Simulation summary

Task: estimate the r2SCAN+rVV10 result for PbCdSSe (R3m) (+1.5% biaxial strain in the (0001) plane).
Answer: electron effective mass 0.24 m_e

Task: estimate the WC result for cubic LaPtSb (No. 216).
Answer: electron effective mass 0.04 m_e

Task: estimate the PBE result for monoclinic Ga₃LuO₆ (No. 8).
Answer: electron effective mass 0.25 m_e

Q: What does PBE give for GaAlO3 (R3m)?
A: The electron effective mass is 0.28 m_e.

Q: What does r2SCAN give for tetragonal Pb₂ZrHfO₆ (No. 99)?
A: The electron effective mass is 0.33 m_e.

Task: estimate the PBEsol result for orthorhombic HfZr₂SiO₈ (No. 38).
Answer: electron effective mass 0.78 m_e

Task: estimate the PBE result for ZnSiN2 (R-3m) (+5.4% shear strain between [0001] and [11-20]).
Answer: electron effective mass 0.37 m_e

Q: What does LDA give for rock-salt sodium hydride (uniaxial [001] strain of -1.2%)?
A: The electron effective mass is 0.45 m_e.

Task: estimate the PBE result for orthorhombic hafnium titanate (HfTiO₄) (No. 31) (remark: doubtful).
Answer: electron effective mass 1.61 m_e

Task: estimate the LDA result for orthorhombic Zr₃N₂O₃ (No. 36).
Answer: electron effective mass 1.15 m_e

Task: estimate the PBEsol result for WMoO6 (Amm2) (at 6 GPa) (remark: doubtful).
Answer: electron effective mass 0.42 m_e

Q: What does AM05 give for rhombohedral LaLuAl₂O₆ (No. 155)?
A: The electron effective mass is 1.79 m_e.

Task: estimate the GFN1-xTB (tight binding) result for AlB5N6 (Cm) (+2.4% biaxial strain in the (001) plane, other dimensions held).
Answer: electron effective mass 1.63 m_e

Q: What does rSCAN give for CsRbTiCl6 (F-43m) (remark: doubtful)?
A: The electron effective mass is 2.66 m_e.

Task: estimate the r2SCAN result for tetragonal BaAl₂SnO₆ (No. 121).
Answer: electron effective mass 0.32 m_e

Task: estimate the PBEsol result for tetragonal BST 50/50 (BaSrTi₂O₆) (No. 123) (uniaxial [100] strain of +1.2%).
Answer: electron effective mass 0.56 m_e